Computed values

[optB86b-vdW on r²SCAN geometries] Nb2N (diniobium nitride) [P-31m, trigonal], vacancy-mediated migration of Sc, on Nb's site, paired with a vacancy of Nb (remark: not checked against measurements): solute-vacancy binding energy (positive if they attract) = -0.03 eV
[PBEsol on r²SCAN geometries] OsAl [Pm-3m], Mo migration by the vacancy mechanism, on Al's site, paired with a vacancy of Al (remark: not checked against measurements; in the lowest pair an atom of Os has filled the Al vacancy and left its own site empty): solute-vacancy binding energy (positive if they attract) = 0.12 eV
[DFT-r2SCAN] Ti3SiC2 [P63/mmc], In migration by the vacancy mechanism, on Si's site, paired with a vacancy of Si (remark: not checked against measurements): solute-vacancy binding energy (positive if they attract) = -0.04 eV
[optB86b-vdW on r²SCAN geometries] TiSi (titanium monosilicide) [Pnma, orthorhombic], vacancy-mediated migration of Os, on Ti's site, paired with a vacancy of Ti, axes b < c < a (remark: not checked against measurements): solute-vacancy binding energy (positive if they attract) = 0.52 eV
[DFT-r2SCAN] IrO2 (iridium dioxide) [P42/mnm, tetragonal], vacancy-mediated migration of Si, on Ir's site, paired with a vacancy of Ir (remark: not checked against measurements): solute-vacancy binding energy (positive if they attract) = 0.02 eV
[RPBE on r²SCAN geometries] Ti2N (dititanium nitride) [P42/mnm, tetragonal], vacancy-mediated migration of Ga, on Ti's site, paired with a vacancy of Ti (remark: not checked against measurements; the host rearranges differently round the pair and the lone vacancy): solute-vacancy binding energy (positive if they attract) = 0.43 eV
[RPBE on r²SCAN geometries] MoP (molybdenum phosphide) [P-6m2, hexagonal], vacancy-mediated migration of Sn, on Mo's site, paired with a vacancy of Mo (remark: not checked against measurements; a structure wasn't relaxed in its final electronic state): solute-vacancy binding energy (positive if they attract) = 0.50 eV
[DFT-r2SCAN] ZrC (zirconium monocarbide) [Fm-3m, cubic], vacancy-mediated migration of W, on Zr's site, paired with a vacancy of Zr (remark: not checked against measurements): solute-vacancy binding energy (positive if they attract) = 0.73 eV